r2SCAN+U shifted to the HSE06 gap run on CrTi3Sn2P6O24 in R3 finished: calculated onset above band gap = 0.00 eV, onset of direct absorption at 10 per μm = 1.24 eV, direct absorption at 589 nm = 0.00 per μm, efficiency of an ideal solar cell 0.5 μm thick by direct absorption = 9.1 %
DFT-r2SCAN run on Cu2RhHf3 in Cmmm finished: mean Bader charge (Hf) = 1.42 e, mean Bader charge (Rh) = -1.88 e, mean Bader charge (Cu) = -1.19 e
r2SCAN+rVV10 run on ScY2Rb3S6 in C2/m finished: mean Bader charge (Rb) = 0.79 e, mean Bader charge (Y) = 2.03 e, mean Bader charge (Sc) = 1.91 e, mean Bader charge (S) = -1.39 e
DFT-r2SCAN run on La2YScS6 in P21/c finished: elastic constant (C46) = 1.7 GPa
r2SCAN+rVV10 run on Zn2Au4Sr2Ba3 in P-3m1 finished: shear modulus = 9.2 GPa, Young's modulus = 25.2 GPa, Poisson ratio = 0.36, density = 6.98 g/cm³, hydrostatic bulk modulus = 29.1 GPa, universal anisotropy index = 0.78
DFT-r2SCAN run on rubidium hydrogen sulfate (RbHSO4) in P21/c finished: energy of formation = -1.66 eV/atom; vs measured: formation enthalpy -1159 kJ/mol (single crystal, 298 K)
DFT-r2SCAN run on AlIr4La2Ge3 in P-4m2 finished: bulk modulus = 158 GPa
DFT-r2SCAN run on Ir5NbTa4 in P4/mmm finished: nearest neighbours (Ta–Ir) = 2.78 Å, nearest neighbours (Nb–Ir) = 2.82 Å
DFT-r2SCAN run on CoFe in P21/m finished: plasma frequency = 6.76 eV, rms Fermi velocity = 6.66 ×10⁵ m/s, resistivity times mean free path = 9.19 ×10⁻¹⁶ Ω m², lowest plasma frequency = 6.64 eV, highest plasma frequency = 6.82 eV, resistivity times mean free path along best axis = 8.93 ×10⁻¹⁶ Ω m²
DFT-r2SCAN run on In8IrSc2 in P4/mmm finished: elastic constant (C11) = 129 GPa, elastic constant (C12) = 45.0 GPa, elastic constant (C13) = 55.3 GPa, elastic constant (C33) = 122 GPa, elastic constant (C44) = 24.7 GPa, elastic constant (C66) = 23.7 GPa
r2SCAN+rVV10 run on Cm(NO3)(OH)2 in P21 finished: net moment = 0.00 μB per formula unit
DFT-r2SCAN run on GaNiCoTi in F-43m finished: mean Bader basin volume (Ti) = 9.4 Å³, mean Bader basin volume (Co) = 13.5 Å³, mean Bader basin volume (Ni) = 13.8 Å³, mean Bader basin volume (Ga) = 13.3 Å³